We ran transition-state theory on optB88-vdW//r²SCAN+rVV10 on the reaction Hf(NMe2)4 → C8H23HfN4* + H* (by C-H scission; Hf(NMe2)4 = tetrakis(dimethylamido)hafnium) at a full inhibitor layer of 1-octanethiol (bound by OctSH → C8H17S* + ½ H2; 5.7 per nm²) on bare ruthenium(0001) (surface cell area 1.57 nm², p = 10 Pa) (remark: not checked against measurements; a structure isn't fully relaxed; from a constrained structure, not a true saddle; the final products' energy is unknown; the inhibitors move aside, over an unknown barrier; with estimated vibrations) and found that its log10 of the net rate per site in s⁻¹ at 150 °C, ignoring competing reactions is -71.5, its log10 of the net rate per site in s⁻¹ at 250 °C, ignoring competing reactions is -59.1 and its log10 of the net rate per site in s⁻¹ at 350 °C, ignoring competing reactions is -50.7.
We ran transition-state theory on rev-vdW-DF2//r²SCAN+rVV10 on the reaction CoCp(CO)2 → Co(C5H5)(CO)* + CO (CoCp(CO)2 = dicarbonyl(cyclopentadienyl)cobalt) at a full inhibitor layer of bis(dimethylamino)dimethylsilane (bound by SiMe2(NMe2)2 + H* → SiC4H12N* + C2H7N; 2.1 per nm²), less one molecule per cell, on amorphous SiO2 surface with an OH density of 4.1 nm⁻² (surface cell area 1.45 nm², p = 10 Pa) (remark: not checked against measurements; one patch of a glass that a learned potential made; the reference layer relaxed to a lower form; the slab has a lower form; with estimated vibrations) and found that its log10 of the net rate per site in s⁻¹ at 150 °C, ignoring competing reactions is -20.1, its log10 of the net rate per site in s⁻¹ at 250 °C, ignoring competing reactions is -16.2 and its log10 of the net rate per site in s⁻¹ at 350 °C, ignoring competing reactions is -13.6.
We ran rev-vdW-DF2//r²SCAN+rVV10 on the reaction O-H* + HfCpCl3 → O-Hf(C5H5)Cl2* + HCl (HfCpCl3 = trichloro(cyclopentadienyl)hafnium) at a full inhibitor layer of acetylacetone (enol) (bound by Hacac + OH* → C5H7O2* + H2O; 3.3 per nm²) on amorphous HfO2 surface with an OH density of 6.7 nm⁻² (1.19 nm² surface unit cell) (remark: not checked against measurements; a surface atom is drawn up, over an unknown barrier; an unconfirmed saddle; one patch of a glass that a learned potential made) and found that its TS energy relative to separated reactants is 1.43 eV and its inhibitor-induced shift in transition-state energy (inhibited minus uninhibited surface, each at its best site) is 2.38 eV.
We ran optB88-vdW//r²SCAN+rVV10 on HfCl4 adsorbed on a full inhibitor layer of butanethiol (bound by BuSH → C4H9S* + ½ H2; 5.6 per nm²) on bare copper(110) (1.08 nm² surface unit cell) (remark: not checked against measurements) and found that its energy change on adsorption of the intact molecule (negative if bound) is -0.45 eV.
We ran transition-state theory on rev-vdW-DF2//r²SCAN+rVV10 on (cyclopentadienyl)indium adsorbed on a full inhibitor layer of butanethiol (bound by BuSH → C4H9S* + ½ H2; 5.9 per nm²) on bare molybdenum(110) (surface cell area 1.54 nm², p = 10 Pa) (remark: not checked against measurements; with estimated vibrations) and found that its log10 of the equilibrium fractional coverage by the intact molecule at 250 °C, ignoring reactions is -10.6.
When the reaction HfCl4 → HfCl3* + Cl* at a full inhibitor layer of 1-hexyne (bound by BuCCH → C6H9* + ½ H2; 5.4 per nm²), less one molecule per cell, on bare tungsten(110) (surface cell area 1.48 nm², p = 10 Pa) is calculated with transition-state theory on r²SCAN+rVV10 (remark: not checked against measurements; from a constrained structure, not a true saddle; the top may be a constrained point on the way into the layer; with estimated vibrations), the base-10 logarithm of the Arrhenius A factor for reaction from the adsorbed precursor state in s⁻¹ at 250 °C is 11.6.
When the reaction [C6H6N]* + GaMe3 → Me* + [C6H6N]GaMe2 (GaMe3 = trimethylgallium) at a full inhibitor layer of aniline (bound by aniline → C6H6N* + ½ H2; 4.5 per nm²) on bare TiN(100) slab (surface cell area 1.78 nm², p = 10 Pa) is calculated with transition-state theory on optB88-vdW//r²SCAN+rVV10 (remark: not checked against measurements; a higher saddle may lie on the way; from a constrained structure, not a true saddle; with estimated vibrations), the log10 of the net rate per site in s⁻¹ at 150 °C, ignoring competing reactions is -26.0, the log10 of the net rate per site in s⁻¹ at 250 °C, ignoring competing reactions is -21.4 and the log10 of the net rate per site in s⁻¹ at 350 °C, ignoring competing reactions is -18.3.
We ran transition-state theory on HSE06-D3(BJ)//r²SCAN+rVV10 on tetrakis(dimethylamido)hafnium adsorbed on a full inhibitor layer of ethanol (bound by EtOH + OH* → C2H5O* + H2O; 5.7 per nm²) on w-CoO(0001) with a bridging OH density of 5.7 × 10¹⁴ cm⁻² (Co native oxide model) (surface cell area 1.40 nm², p = 10 Pa) (remark: not checked against measurements; with estimated vibrations) and found that its log10 of the equilibrium fractional coverage by the intact molecule at 250 °C, ignoring reactions is -9.5.
We ran transition-state theory on r²SCAN+rVV10 on the reaction [C6H5N]H* + ZnEt2 → [C6H5N]ZnEt* + C2H6 (ZnEt2 = diethylzinc) at a full inhibitor layer of aniline (bound by aniline + OH* → C6H6N* + H2O; 4.5 per nm²), less one molecule per cell, on amorphous Al2O3 surface with an OH density of 7.2 nm⁻² (surface cell area 1.11 nm², p = 10 Pa) (remark: not checked against measurements; an unconfirmed saddle; crowded by its periodic images; one patch of a glass that a learned potential made; the slab has a lower form; with estimated vibrations) and found that its base-10 logarithm of the Arrhenius A factor for reaction from the adsorbed precursor state in s⁻¹ at 250 °C is 10.8 and its log10 of the rate constant from the adsorbed state in s⁻¹ at 250 °C is -1.8.